Calculated properties

* Hf2ZrRh (space group P4/mmm, no. 123), -0.8% uniaxial strain along [110]: SG4 (remark: without LO-TO splitting) highest Γ-point phonon frequency 188 1/cm
* MnRh2Al3 (space group P4/mmm, no. 123), +3% biaxial strain in the (110) plane, other dimensions held: HSE06 lowest Γ-point phonon frequency excluding acoustic modes (imaginary reported as negative) 89.71 1/cm
* MgCd2Zn5O8 (space group P3m1): r2SCAN (remark: without LO-TO splitting) highest Γ-point phonon frequency 615 1/cm
* La2PdPtIn2Ga4 (space group C222, no. 21): LDA (remark: doubtful: it includes the strain energy of another functional's geometry) formation enthalpy -0.7 eV/atom
* Cs3F2Br (space group P-3m1, no. 164), -4.5% biaxial strain in the (10-10) plane: HSE12+SOC calculated lowest direct band-gap energy E_dir 5.848 eV
* CsAgHfF6 (space group P312, no. 149), +6.75% shear strain between [1-100] and [11-20]: r2SCAN calculated lowest direct band-gap energy E_dir 3.901 eV
* Mo2Ru4CuAl (space group R-3m, no. 166): r2SCAN+SOC calculated band gap Eg 0.0 eV
* Mo2GaC MAX phase, +2% biaxial strain in the (0001) plane: MACE-MPA-0 (machine-learned potential) cell volume per atom 13 Å³/atom